transition-state theory on optB88-vdW//r2SCAN+rVV10 run on non-crystalline HfO2 with 6.7 surface OH groups per square nanometer, reaction [C2H2N3]* + HfCp(NMe2)3 → NMe2* + [C2H2N3]Hf(C5H5)(NMe2)2* (HfCp(NMe2)3 = (cyclopentadienyl)tris(dimethylamido)hafnium) at a full inhibitor layer of 1,2,4-triazole (bound by triazole + OH* → C2H2N3* + H2O; 4.2 per nm²), supercell area 1.19 nm², p_gas = 10 Pa (remark: not checked against measurements; an unconfirmed saddle; one patch of a glass that a learned potential made; the product can fall back, so it assumes a further step that takes 1 s; with estimated vibrations) finished: log10 of the net rate per site in s⁻¹, ignoring competing reactions (150 °C) = -17.5, log10 of the net rate per site in s⁻¹, ignoring competing reactions (250 °C) = -15.5, log10 of the net rate per site in s⁻¹, ignoring competing reactions (350 °C) = -14.7
transition-state theory on optB88-vdW//r2SCAN+rVV10 run on clean TiN(100) surface, reaction [C4H9S]* + AlH3(NMe3) → H* + [C4H9S]AlH2(NMe3) (AlH3(NMe3) = trihydrido(trimethylamine)aluminium) at a full inhibitor layer of butanethiol (bound by BuSH → C4H9S* + ½ H2; 5.6 per nm²), less one molecule per cell,, supercell area 1.78 nm², p_gas = 10 Pa (remark: not checked against measurements; from a constrained structure, not a true saddle; its electronic state is in doubt; the products lie above the transition state; the reference layer relaxed to a lower form; the separated products may be too high; the top may be a constrained point on the way into the layer; with estimated vibrations) finished: log10 of the net rate per site in s⁻¹, ignoring competing reactions (150 °C) = -7.2, log10 of the net rate per site in s⁻¹, ignoring competing reactions (250 °C) = -4.6, log10 of the net rate per site in s⁻¹, ignoring competing reactions (350 °C) = -3.0